Relaxed structures from a DFT study of Ti substituting for Si at the coincidence interface of tetragonal MoSi2(110) with Si-terminated 3C-SiC(111)

They can include metastable forms and reference structures, such as a clean host or a free molecule. Learned potentials proposed many of the starting structures, and made any amorphous part.

A periodic cell (C36Mo24Si83Ti), relaxed in r2SCAN with the first 30 atoms held:
144
Lattice="9.0347 0 0 4.4959 7.8367 0 -0.4958 0.0552 24.0466" pbc="T T T"
Si 1.462 2.623 20.817
Si 4.448 2.596 20.824
Si 2.939 5.212 20.77
Si 4.48 7.847 20.835
Si 7.48 7.832 20.814
Si 10.461 7.825 20.773
Si 7.458 2.603 20.939
Si 5.952 5.205 20.933
Si 8.965 5.215 20.911
C 11.989 6.964 21.324
C 2.941 1.724 21.387
C 5.919 1.68 21.503
C 4.384 4.33 21.497
C 7.455 4.339 21.492
C 10.521 4.354 21.494
C 8.992 6.992 21.493
C 9.02 1.738 21.565
C 5.98 6.989 21.563
Si 11.907 6.914 23.203
Si 2.877 1.684 23.277
Si 9.576 2.962 23.502
Mo 2.838 4.301 23.549
Si 7.32 6.858 23.499
Mo 5.127 0.347 23.55
Mo 0.604 0.367 23.583
Si 7.329 1.659 23.645
Si 5.136 2.99 23.623
Si 5.071 5.556 23.643
Mo 7.377 4.29 23.733
Si 9.638 5.598 23.667
Si 2.208 0.938 1.707
Si 2.237 3.557 1.736
Si 4.484 7.489 1.71
Si 8.989 7.495 1.735
Si 6.727 0.916 1.77
Mo 4.473 2.249 1.779
Mo 8.998 2.254 1.81
Si 6.74 3.562 1.828
Si 4.438 4.867 1.772
Si 8.99 4.865 1.826
Mo 6.728 6.173 1.811
Mo 11.251 6.174 1.809
Mo 1.099 0.28 4.042
Mo 5.615 0.282 4.038
Si 3.36 1.591 4.014
Si 7.886 1.592 4.03
Si 5.592 2.883 4.028
Si 10.121 2.887 4.035
Mo 3.348 4.195 4.043
Si 5.61 5.511 4.033
Si 10.142 5.515 4.029
Si 7.844 6.805 4.037
Si 12.37 6.806 4.037
Mo 7.866 4.199 4.066
Si 2.208 0.911 6.281
Si 6.743 0.916 6.283
Mo 4.486 2.224 6.279
Mo 9.002 2.226 6.3
Si 2.233 3.541 6.316
Si 6.752 3.545 6.315
Si 4.468 4.834 6.311
Si 8.989 4.832 6.31
Mo 6.728 6.141 6.308
Mo 11.251 6.145 6.289
Si 4.48 7.448 6.304
Si 8.996 7.451 6.279
Mo 5.634 0.247 8.498
Si 3.349 1.55 8.491
Si 5.606 2.894 8.541
Mo 3.333 4.165 8.536
Si 7.851 6.777 8.542
Mo 1.088 0.257 8.566
Si 7.892 1.562 8.551
Si 10.109 2.851 8.605
Mo 7.892 4.169 8.593
Si 10.138 5.486 8.59
Si 12.384 6.754 8.601
Si 5.584 5.47 8.682
Mo 4.502 2.163 10.607
Si 2.276 0.887 10.748
Si 6.712 0.888 10.733
Si 9.014 7.456 10.714
Si 2.245 3.504 10.792
Si 6.741 3.477 10.798
Mo 6.746 6.161 10.806
Mo 11.244 6.16 10.765
Mo 9.037 2.171 10.918
Si 4.477 7.375 10.878
Si 9.005 4.876 10.959
Ti 4.484 4.702 11.327
Si 4.464 2.569 13.104
Si 1.399 2.643 13.243
Si 2.845 5.331 13.225
Si 7.407 7.786 13.189
Si 10.49 7.817 13.174
Si -0.037 0.087 13.343
Si 7.525 2.664 13.265
Si 8.97 5.203 13.281
Si 6.069 5.341 13.26
C 4.46 4.404 13.694
C 2.936 1.738 13.798
C 5.995 1.752 13.82
C 8.961 6.977 13.835
C 10.478 4.365 13.94
C 11.987 7.034 13.944
C 8.982 1.796 14.018
C 7.473 4.377 13.968
C 5.935 7.028 13.993
Si 2.95 1.747 15.721
Si 5.982 1.755 15.746
Si 4.459 4.38 15.71
Si 7.471 4.371 15.824
Si 10.472 4.364 15.801
Si 5.953 7 15.841
Si 8.961 6.98 15.756
Si 11.98 7.003 15.816
Si 8.982 1.778 15.87
C 1.467 0.903 16.45
C 4.462 0.889 16.367
C 2.966 3.488 16.363
C 5.951 3.498 16.402
C 4.449 6.1 16.416
C 7.465 6.112 16.446
C 10.465 6.112 16.407
C 7.472 0.899 16.454
C 8.97 3.515 16.486
Si 1.466 0.886 18.317
Si 4.463 0.876 18.271
Si 7.475 0.882 18.329
Si 2.959 3.484 18.272
Si 5.959 3.49 18.328
Si 4.452 6.095 18.311
Si 7.462 6.09 18.342
Si 10.461 6.099 18.295
Si 8.961 3.499 18.363
C 1.445 2.627 18.94
C 4.456 2.611 18.928
C 2.939 5.221 18.892
C 4.463 7.848 18.942
C 7.462 7.833 18.936
C 10.458 7.84 18.901
C 7.461 2.603 19.005
C 5.942 5.231 18.993
C 8.975 5.238 18.997

A periodic cell (C36Mo24Si83Ti), relaxed in r2SCAN with the first 30 atoms held:
144
Lattice="9.0347 0 0 4.4959 7.8367 0 -0.4958 0.0552 24.0466" pbc="T T T"
Si 1.462 2.623 20.817
Si 4.448 2.596 20.824
Si 2.939 5.212 20.77
Si 4.48 7.847 20.835
Si 7.48 7.832 20.814
Si 10.461 7.825 20.773
Si 7.458 2.603 20.939
Si 5.952 5.205 20.933
Si 8.965 5.215 20.911
C 11.989 6.964 21.324
C 2.941 1.724 21.387
C 5.919 1.68 21.503
C 4.384 4.33 21.497
C 7.455 4.339 21.492
C 10.521 4.354 21.494
C 8.992 6.992 21.493
C 9.02 1.738 21.565
C 5.98 6.989 21.563
Si 11.907 6.914 23.203
Si 2.877 1.684 23.277
Si 9.576 2.962 23.502
Mo 2.838 4.301 23.549
Si 7.32 6.858 23.499
Mo 5.127 0.347 23.55
Mo 0.604 0.367 23.583
Si 7.329 1.659 23.645
Si 5.136 2.99 23.623
Si 5.071 5.556 23.643
Mo 7.377 4.29 23.733
Si 9.638 5.598 23.667
Si 2.208 0.921 1.707
Si 2.236 3.538 1.733
Si 4.484 7.472 1.708
Si 8.99 7.478 1.735
Si 6.726 0.898 1.77
Mo 4.472 2.231 1.778
Mo 8.996 2.236 1.81
Si 6.74 3.544 1.826
Si 4.438 4.849 1.77
Si 8.989 4.847 1.825
Mo 6.727 6.155 1.811
Mo 11.25 6.155 1.809
Mo 1.097 0.245 4.042
Mo 5.612 0.248 4.04
Si 3.358 1.555 4.014
Si 7.882 1.556 4.032
Si 5.588 2.845 4.025
Si 10.116 2.85 4.032
Mo 3.344 4.161 4.04
Si 5.613 5.479 4.032
Si 10.138 5.481 4.026
Si 7.847 6.773 4.032
Si 12.365 6.773 4.035
Mo 7.863 4.165 4.066
Si 2.213 0.86 6.293
Si 6.732 0.861 6.309
Mo 4.482 2.169 6.28
Mo 9.002 2.171 6.302
Si 2.223 3.486 6.289
Si 6.75 3.486 6.298
Si 4.462 4.78 6.283
Si 8.985 4.783 6.317
Mo 6.732 6.096 6.309
Mo 11.245 6.098 6.288
Si 4.48 7.405 6.292
Si 8.993 7.402 6.297
Mo 5.63 0.193 8.54
Si 3.366 1.483 8.525
Si 5.609 2.809 8.537
Mo 3.336 4.101 8.498
Si 5.617 5.417 8.536
Mo 1.084 0.195 8.581
Si 7.888 1.497 8.57
Si 10.111 2.785 8.599
Mo 7.874 4.083 8.575
Si 10.122 5.435 8.593
Si 7.892 6.727 8.642
Si 12.376 6.707 8.562
Si 2.313 0.816 10.748
Mo 4.483 2.188 10.661
Si 4.462 4.721 10.714
Mo 11.309 5.995 10.734
Si 6.65 0.79 10.772
Si 2.278 3.429 10.828
Si 6.7 3.428 10.838
Si 9.019 4.703 10.841
Mo 6.68 6.001 10.761
Si 4.479 7.312 10.861
Mo 9.024 2.109 10.954
Ti 8.972 7.209 11.291
Si 4.472 2.644 13.148
Si 6.076 0.112 13.244
Si 8.984 5.245 13.246
Si 2.935 5.306 13.172
Si 6.015 5.319 13.197
Si -0.016 0.106 13.31
Si 2.886 0.081 13.255
Si 1.407 2.678 13.262
Si 7.535 2.706 13.281
C 8.986 7.062 13.724
C 4.474 4.418 13.808
C 2.939 1.813 13.874
C 6.012 1.832 13.897
C 7.487 4.434 13.94
C 10.492 4.419 13.907
C 12.018 7.041 13.912
C 8.99 1.814 14.008
C 5.949 7.036 13.954
Si 4.472 4.405 15.732
Si 8.974 7.025 15.742
Si 2.951 1.795 15.759
Si 5.999 1.805 15.784
Si 7.481 4.402 15.809
Si 10.483 4.394 15.784
Si 5.958 7.021 15.821
Si 12.002 7.023 15.8
Si 8.99 1.797 15.867
C 4.471 0.921 16.369
C 2.967 3.528 16.391
C 5.971 3.538 16.434
C 4.462 6.131 16.426
C 7.482 6.147 16.419
C 10.472 6.146 16.378
C 1.472 0.92 16.45
C 7.484 0.917 16.456
C 8.98 3.54 16.47
Si 1.467 0.899 18.319
Si 4.468 0.892 18.276
Si 7.484 0.895 18.332
Si 2.959 3.505 18.281
Si 5.971 3.511 18.338
Si 4.458 6.116 18.313
Si 7.47 6.109 18.333
Si 10.465 6.117 18.285
Si 8.966 3.513 18.355
C 1.447 2.64 18.941
C 4.461 2.628 18.929
C 2.941 5.241 18.891
C 7.466 7.848 18.934
C 4.467 7.862 18.949
C 10.463 7.853 18.899
C 7.468 2.616 19.007
C 5.95 5.251 18.994
C 8.979 5.252 18.987

A periodic cell (C36Mo24Si83Ti), relaxed in r2SCAN with the first 30 atoms held:
144
Lattice="9.0347 0 0 4.4959 7.8367 0 -0.4958 0.0552 24.0466" pbc="T T T"
Si 1.462 2.623 20.817
Si 4.448 2.596 20.824
Si 2.939 5.212 20.77
Si 4.48 7.847 20.835
Si 7.48 7.832 20.814
Si 10.461 7.825 20.773
Si 7.458 2.603 20.939
Si 5.952 5.205 20.933
Si 8.965 5.215 20.911
C 11.989 6.964 21.324
C 2.941 1.724 21.387
C 5.919 1.68 21.503
C 4.384 4.33 21.497
C 7.455 4.339 21.492
C 10.521 4.354 21.494
C 8.992 6.992 21.493
C 9.02 1.738 21.565
C 5.98 6.989 21.563
Si 11.907 6.914 23.203
Si 2.877 1.684 23.277
Si 9.576 2.962 23.502
Mo 2.838 4.301 23.549
Si 7.32 6.858 23.499
Mo 5.127 0.347 23.55
Mo 0.604 0.367 23.583
Si 7.329 1.659 23.645
Si 5.136 2.99 23.623
Si 5.071 5.556 23.643
Mo 7.377 4.29 23.733
Si 9.638 5.598 23.667
Si 2.199 0.975 1.704
Si 2.226 3.595 1.734
Si 4.476 7.525 1.71
Si 8.979 7.533 1.732
Si 6.716 0.955 1.769
Mo 4.463 2.287 1.776
Mo 8.989 2.291 1.806
Si 6.729 3.6 1.827
Si 4.428 4.906 1.767
Si 8.98 4.904 1.822
Mo 6.72 6.209 1.805
Mo 11.242 6.214 1.803
Mo 1.081 0.353 4.033
Mo 5.595 0.355 4.033
Si 3.34 1.661 4.011
Si 7.867 1.664 4.027
Si 5.57 2.954 4.024
Si 10.101 2.959 4.028
Mo 3.329 4.268 4.034
Si 5.594 5.587 4.025
Si 10.12 5.589 4.023
Si 7.829 6.881 4.027
Si 12.351 6.881 4.031
Mo 7.847 4.272 4.058
Si 2.187 1.02 6.287
Si 6.711 1.021 6.28
Mo 4.451 2.33 6.275
Mo 8.976 2.33 6.292
Si 2.196 3.643 6.295
Si 6.729 3.65 6.296
Si 4.437 4.943 6.281
Si 8.96 4.941 6.31
Mo 6.703 6.256 6.291
Mo 11.219 6.253 6.274
Si 4.454 7.565 6.303
Si 8.964 7.56 6.288
Mo 5.589 0.392 8.503
Si 5.587 3.02 8.496
Mo 3.305 4.326 8.502
Mo 1.043 0.386 8.561
Si 3.288 1.684 8.551
Si 7.846 1.712 8.556
Si 10.079 2.979 8.614
Mo 7.839 4.316 8.557
Si 5.581 5.621 8.558
Si 10.095 5.627 8.594
Si 7.801 6.928 8.584
Si 12.33 6.921 8.562
Mo 4.47 2.406 10.596
Si 6.671 1.07 10.734
Si 4.439 4.979 10.735
Si 8.957 7.62 10.737
Si 2.204 3.72 10.761
Si 6.685 3.672 10.826
Mo 6.673 6.259 10.816
Mo 11.218 6.296 10.752
Si 4.451 7.591 10.844
Mo 8.906 2.376 10.858
Si 8.953 5.008 10.979
Ti 2.246 1.134 11.103
Si 4.482 2.544 13.108
Si 7.542 2.587 13.247
Si 2.936 5.205 13.182
Si 6.031 5.199 13.23
Si 10.513 7.733 13.191
Si 1.372 2.578 13.259
Si 8.98 5.137 13.303
Si 7.45 7.643 13.262
Si 4.518 7.823 13.37
C 2.938 1.643 13.745
C 5.999 1.673 13.813
C 4.472 4.303 13.799
C 10.51 4.298 13.914
C 9.003 6.893 13.897
C 12.03 6.93 13.904
C 8.986 1.698 14.024
C 7.484 4.297 13.97
C 5.96 6.892 14.022
Si 2.949 1.677 15.716
Si 5.989 1.697 15.739
Si 4.472 4.311 15.731
Si 7.478 4.307 15.823
Si 10.491 4.303 15.79
Si 8.979 6.914 15.784
Si 12.004 6.93 15.81
Si 8.986 1.71 15.87
Si 5.967 6.91 15.865
C 1.473 0.832 16.445
C 4.466 0.834 16.366
C 7.476 0.833 16.447
C 2.97 3.419 16.368
C 5.966 3.435 16.42
C 4.457 6.035 16.444
C 10.487 6.05 16.409
C 8.985 3.455 16.477
C 7.484 6.045 16.469
Si 1.471 0.849 18.317
Si 4.465 0.846 18.272
Si 7.479 0.845 18.326
Si 2.961 3.444 18.273
Si 5.968 3.452 18.332
Si 4.456 6.06 18.323
Si 10.472 6.061 18.297
Si 8.968 3.463 18.358
Si 7.47 6.051 18.354
C 1.449 2.593 18.941
C 4.461 2.581 18.932
C 2.944 5.185 18.898
C 4.466 7.817 18.945
C 7.467 7.802 18.939
C 10.46 7.808 18.899
C 7.468 2.57 19.006
C 5.947 5.198 19.002
C 8.984 5.204 19

A periodic cell (C36Mo24Si83Ti), relaxed in r2SCAN with the first 30 atoms held:
144
Lattice="9.0347 0 0 4.4959 7.8367 0 -0.4958 0.0552 24.0466" pbc="T T T"
Si 1.462 2.623 20.817
Si 4.448 2.596 20.824
Si 2.939 5.212 20.77
Si 4.48 7.847 20.835
Si 7.48 7.832 20.814
Si 10.461 7.825 20.773
Si 7.458 2.603 20.939
Si 5.952 5.205 20.933
Si 8.965 5.215 20.911
C 11.989 6.964 21.324
C 2.941 1.724 21.387
C 5.919 1.68 21.503
C 4.384 4.33 21.497
C 7.455 4.339 21.492
C 10.521 4.354 21.494
C 8.992 6.992 21.493
C 9.02 1.738 21.565
C 5.98 6.989 21.563
Si 11.907 6.914 23.203
Si 2.877 1.684 23.277
Si 9.576 2.962 23.502
Mo 2.838 4.301 23.549
Si 7.32 6.858 23.499
Mo 5.127 0.347 23.55
Mo 0.604 0.367 23.583
Si 7.329 1.659 23.645
Si 5.136 2.99 23.623
Si 5.071 5.556 23.643
Mo 7.377 4.29 23.733
Si 9.638 5.598 23.667
Si 2.206 0.968 1.701
Si 2.234 3.587 1.733
Si 4.483 7.519 1.708
Si 8.987 7.526 1.732
Si 6.724 0.948 1.768
Mo 4.47 2.281 1.776
Mo 8.997 2.284 1.807
Si 6.737 3.593 1.825
Si 4.435 4.898 1.766
Si 8.988 4.897 1.821
Mo 6.727 6.203 1.805
Mo 11.25 6.207 1.802
Mo 1.095 0.34 4.036
Mo 5.611 0.342 4.032
Si 3.357 1.649 4.01
Si 7.881 1.651 4.027
Si 5.588 2.943 4.02
Si 10.114 2.946 4.026
Mo 3.343 4.254 4.034
Si 5.607 5.572 4.024
Si 10.135 5.576 4.022
Si 7.843 6.867 4.024
Si 12.365 6.867 4.028
Mo 7.862 4.259 4.057
Si 2.203 0.998 6.273
Si 6.738 1.005 6.284
Mo 4.48 2.314 6.27
Mo 8.994 2.316 6.295
Si 2.219 3.626 6.289
Si 6.747 3.627 6.305
Si 4.461 4.921 6.288
Si 8.98 4.92 6.305
Mo 6.726 6.23 6.292
Mo 11.244 6.234 6.276
Si 4.471 7.542 6.291
Si 8.992 7.54 6.278
Mo 1.076 0.366 8.541
Mo 5.618 0.363 8.499
Si 3.344 1.675 8.482
Si 5.625 2.993 8.542
Mo 3.325 4.29 8.509
Si 7.85 6.906 8.541
Si 7.879 1.691 8.59
Si 10.113 2.96 8.598
Mo 7.885 4.293 8.575
Si 5.617 5.591 8.578
Si 10.136 5.599 8.584
Si 12.361 6.893 8.573
Mo 4.473 2.353 10.602
Si 2.259 1.028 10.732
Si 4.457 4.948 10.745
Si 8.987 7.604 10.733
Si 6.682 1.031 10.761
Si 2.25 3.619 10.814
Mo 11.241 6.246 10.753
Mo 6.737 6.353 10.765
Mo 9.053 2.274 10.893
Si 9.02 4.986 10.934
Si 4.471 7.518 10.891
Ti 6.748 3.688 11.015
Si 4.472 2.552 13.128
Si 1.4 2.574 13.242
Si 2.912 5.21 13.205
Si 7.405 7.724 13.181
Si 10.485 7.741 13.214
Si 7.518 2.549 13.31
Si 8.968 5.15 13.299
Si 5.981 5.216 13.252
Si 4.455 7.825 13.347
C 2.939 1.672 13.798
C 4.445 4.314 13.835
C 5.975 1.666 13.867
C 7.459 4.302 13.941
C 10.479 4.302 13.922
C 8.949 6.912 13.863
C 11.989 6.932 13.935
C 8.988 1.7 14.01
C 5.933 6.929 13.963
Si 2.945 1.694 15.72
Si 5.968 1.695 15.771
Si 4.449 4.319 15.75
Si 7.454 4.311 15.823
Si 10.471 4.311 15.795
Si 5.946 6.932 15.832
Si 8.952 6.927 15.769
Si 11.98 6.935 15.82
Si 8.979 1.712 15.863
C 1.463 0.841 16.441
C 4.448 0.835 16.385
C 2.95 3.431 16.387
C 5.949 3.441 16.429
C 4.446 6.05 16.44
C 7.457 6.054 16.447
C 10.459 6.058 16.411
C 7.469 0.839 16.455
C 8.963 3.458 16.47
Si 4.456 0.846 18.279
Si 7.474 0.848 18.331
Si 1.462 0.852 18.313
Si 2.95 3.451 18.279
Si 5.959 3.457 18.337
Si 4.449 6.068 18.32
Si 7.456 6.056 18.344
Si 10.459 6.067 18.297
Si 8.956 3.466 18.356
C 1.438 2.596 18.942
C 4.452 2.584 18.935
C 2.935 5.193 18.898
C 4.461 7.822 18.949
C 7.457 7.803 18.94
C 10.454 7.812 18.903
C 7.46 2.574 19.009
C 5.939 5.203 19.001
C 8.971 5.208 18.996

A periodic cell (C36Mo24Si83Ti), relaxed in r2SCAN with the first 30 atoms held:
144
Lattice="9.0347 0 0 4.4959 7.8367 0 -0.4958 0.0552 24.0466" pbc="T T T"
Si 1.462 2.623 20.817
Si 4.448 2.596 20.824
Si 2.939 5.212 20.77
Si 4.48 7.847 20.835
Si 7.48 7.832 20.814
Si 10.461 7.825 20.773
Si 7.458 2.603 20.939
Si 5.952 5.205 20.933
Si 8.965 5.215 20.911
C 11.989 6.964 21.324
C 2.941 1.724 21.387
C 5.919 1.68 21.503
C 4.384 4.33 21.497
C 7.455 4.339 21.492
C 10.521 4.354 21.494
C 8.992 6.992 21.493
C 9.02 1.738 21.565
C 5.98 6.989 21.563
Si 11.907 6.914 23.203
Si 2.877 1.684 23.277
Si 9.576 2.962 23.502
Mo 2.838 4.301 23.549
Si 7.32 6.858 23.499
Mo 5.127 0.347 23.55
Mo 0.604 0.367 23.583
Si 7.329 1.659 23.645
Si 5.136 2.99 23.623
Si 5.071 5.556 23.643
Mo 7.377 4.29 23.733
Si 9.638 5.598 23.667
Si 2.174 1.006 1.704
Si 2.201 3.627 1.734
Si 4.45 7.556 1.709
Si 8.954 7.565 1.732
Si 6.69 0.987 1.771
Mo 4.437 2.319 1.776
Mo 8.965 2.321 1.809
Si 6.704 3.633 1.826
Si 4.402 4.938 1.765
Si 8.955 4.936 1.823
Mo 6.695 6.239 1.806
Mo 11.215 6.247 1.805
Mo 1.03 0.413 4.035
Mo 5.546 0.416 4.036
Si 3.293 1.722 4.01
Si 7.813 1.725 4.031
Si 5.523 3.017 4.023
Si 10.048 3.02 4.034
Mo 3.28 4.329 4.033
Si 5.545 5.649 4.025
Si 10.071 5.654 4.026
Si 7.781 6.943 4.029
Si 12.3 6.943 4.034
Mo 7.798 4.334 4.06
Si 2.109 1.106 6.275
Si 6.64 1.112 6.304
Mo 4.383 2.425 6.269
Mo 8.897 2.421 6.299
Si 2.125 3.737 6.279
Si 6.657 3.736 6.307
Si 4.369 5.035 6.28
Si 8.887 5.036 6.304
Mo 6.629 6.346 6.29
Mo 11.149 6.345 6.28
Si 4.371 7.657 6.302
Si 8.9 7.653 6.306
Mo 5.479 0.505 8.521
Si 3.209 1.814 8.481
Si 5.503 3.108 8.524
Mo 3.212 4.444 8.487
Si 5.48 5.749 8.545
Mo 0.958 0.498 8.563
Si 9.985 3.124 8.553
Mo 7.748 4.457 8.566
Si 10.011 5.743 8.597
Si 7.713 7.035 8.582
Si 12.222 7.06 8.608
Si 7.727 1.809 8.666
Mo 4.305 2.548 10.588
Si 2.082 1.242 10.732
Si 4.3 5.106 10.727
Mo 8.891 2.523 10.808
Si 2.108 3.82 10.754
Si 6.552 3.864 10.758
Mo 11.121 6.399 10.777
Si 8.846 7.761 10.762
Mo 6.571 6.468 10.862
Si 4.274 7.775 10.908
Si 8.877 5.127 10.967
Ti 6.491 1.313 11.276
Si 4.499 2.498 13.091
Si 1.427 2.483 13.191
Si 2.975 5.13 13.187
Si 6.079 5.154 13.247
Si 7.484 7.637 13.223
Si 10.554 7.562 13.244
Si 7.668 2.524 13.265
Si 9.014 5.096 13.296
Si 4.56 7.699 13.388
C 6.069 1.587 13.704
C 2.993 1.601 13.774
C 4.529 4.248 13.799
C 10.536 4.222 13.88
C 9.011 6.833 13.929
C 9.069 1.592 14.014
C 7.528 4.23 13.957
C 6.033 6.836 14.04
C 12.08 6.821 13.967
Si 2.994 1.643 15.707
Si 6.033 1.638 15.713
Si 4.51 4.268 15.735
Si 7.516 4.259 15.819
Si 10.523 4.253 15.773
Si 9.004 6.865 15.797
Si 12.044 6.861 15.836
Si 9.045 1.644 15.858
Si 6.018 6.867 15.879
C 4.51 0.794 16.356
C 7.516 0.783 16.429
C 3.003 3.385 16.368
C 6.003 3.378 16.399
C 10.513 5.997 16.417
C 1.524 0.788 16.456
C 9.02 3.398 16.46
C 4.506 5.989 16.46
C 7.52 5.99 16.485
Si 1.497 0.823 18.32
Si 4.491 0.822 18.267
Si 7.5 0.819 18.318
Si 2.98 3.424 18.271
Si 5.99 3.421 18.326
Si 8.991 3.433 18.349
Si 4.482 6.033 18.331
Si 10.49 6.031 18.3
Si 7.492 6.02 18.362
C 1.469 2.571 18.94
C 4.479 2.559 18.929
C 2.964 5.164 18.902
C 4.486 7.796 18.944
C 7.49 7.777 18.94
C 10.481 7.784 18.896
C 7.488 2.546 19
C 5.968 5.17 19.004
C 9.004 5.175 19.003

A periodic cell (C36Mo24Si83Ti), relaxed in r2SCAN with the first 30 atoms held:
144
Lattice="9.0347 0 0 4.4959 7.8367 0 -0.4958 0.0552 24.0466" pbc="T T T"
Si 1.462 2.623 20.817
Si 4.448 2.596 20.824
Si 2.939 5.212 20.77
Si 4.48 7.847 20.835
Si 7.48 7.832 20.814
Si 10.461 7.825 20.773
Si 7.458 2.603 20.939
Si 5.952 5.205 20.933
Si 8.965 5.215 20.911
C 11.989 6.964 21.324
C 2.941 1.724 21.387
C 5.919 1.68 21.503
C 4.384 4.33 21.497
C 7.455 4.339 21.492
C 10.521 4.354 21.494
C 8.992 6.992 21.493
C 9.02 1.738 21.565
C 5.98 6.989 21.563
Si 11.907 6.914 23.203
Si 2.877 1.684 23.277
Si 9.576 2.962 23.502
Mo 2.838 4.301 23.549
Si 7.32 6.858 23.499
Mo 5.127 0.347 23.55
Mo 0.604 0.367 23.583
Si 7.329 1.659 23.645
Si 5.136 2.99 23.623
Si 5.071 5.556 23.643
Mo 7.377 4.29 23.733
Si 9.638 5.598 23.667
Si 2.203 0.964 1.7
Si 2.23 3.583 1.732
Si 4.479 7.515 1.707
Si 8.983 7.522 1.729
Si 6.721 0.943 1.766
Mo 4.467 2.276 1.774
Mo 8.993 2.28 1.806
Si 6.734 3.589 1.825
Si 4.431 4.894 1.764
Si 8.984 4.892 1.82
Mo 6.723 6.198 1.805
Mo 11.245 6.203 1.802
Mo 1.087 0.332 4.032
Mo 5.604 0.334 4.03
Si 3.347 1.641 4.005
Si 7.875 1.644 4.023
Si 5.578 2.934 4.019
Si 10.108 2.938 4.026
Mo 3.335 4.246 4.03
Si 5.6 5.564 4.021
Si 10.128 5.567 4.02
Si 7.836 6.859 4.021
Si 12.357 6.858 4.028
Mo 7.855 4.25 4.058
Si 2.197 0.989 6.277
Si 6.724 0.992 6.274
Mo 4.464 2.302 6.265
Mo 8.988 2.303 6.297
Si 2.206 3.613 6.291
Si 6.738 3.619 6.293
Si 4.444 4.906 6.282
Si 8.974 4.912 6.311
Mo 6.715 6.222 6.286
Mo 11.232 6.219 6.277
Si 4.464 7.53 6.285
Si 8.979 7.529 6.273
Mo 5.598 0.355 8.481
Si 3.315 1.668 8.51
Si 5.607 2.969 8.502
Mo 3.322 4.277 8.507
Si 5.592 5.586 8.548
Si 7.837 6.878 8.54
Si 12.344 6.89 8.549
Mo 1.067 0.334 8.551
Si 7.869 1.664 8.562
Si 10.075 2.946 8.615
Mo 7.848 4.281 8.569
Si 10.125 5.567 8.619
Mo 4.478 2.328 10.605
Si 6.662 1.019 10.716
Si 4.451 4.923 10.742
Mo 11.233 6.312 10.742
Si 8.974 7.586 10.728
Si 2.258 0.997 10.76
Si 6.694 3.603 10.825
Mo 6.698 6.24 10.784
Mo 8.955 2.247 10.888
Si 4.464 7.494 10.878
Ti 2.188 3.671 10.985
Si 8.938 4.994 10.972
Si 4.45 2.562 13.124
Si 2.934 5.218 13.228
Si 6.012 5.241 13.229
Si 7.407 7.729 13.214
Si 10.494 7.771 13.185
Si 1.4 2.558 13.289
Si 7.51 2.612 13.266
Si 8.966 5.163 13.315
Si 4.461 7.842 13.344
C 2.945 1.67 13.839
C 5.984 1.7 13.827
C 4.474 4.327 13.828
C 10.489 4.311 13.926
C 8.968 6.931 13.859
C 11.991 6.948 13.915
C 8.968 1.719 14.003
C 7.466 4.327 13.961
C 5.93 6.944 13.985
Si 2.957 1.699 15.743
Si 4.472 4.329 15.748
Si 5.983 1.713 15.751
Si 7.47 4.326 15.823
Si 10.486 4.317 15.807
Si 5.952 6.944 15.841
Si 8.965 6.939 15.769
Si 11.988 6.944 15.812
Si 8.983 1.724 15.862
C 4.469 0.846 16.385
C 7.474 0.847 16.446
C 1.467 0.853 16.449
C 2.968 3.442 16.389
C 5.965 3.45 16.43
C 4.452 6.059 16.44
C 10.47 6.067 16.408
C 8.975 3.467 16.474
C 7.469 6.069 16.45
Si 1.466 0.859 18.318
Si 4.467 0.852 18.279
Si 7.478 0.854 18.327
Si 2.959 3.458 18.282
Si 5.966 3.462 18.337
Si 4.454 6.073 18.321
Si 7.463 6.064 18.345
Si 10.465 6.072 18.297
Si 8.963 3.471 18.358
C 1.445 2.603 18.943
C 4.459 2.589 18.936
C 2.94 5.198 18.899
C 4.464 7.827 18.948
C 7.463 7.811 18.939
C 10.461 7.816 18.903
C 7.466 2.577 19.009
C 5.944 5.208 19
C 8.977 5.213 18.996
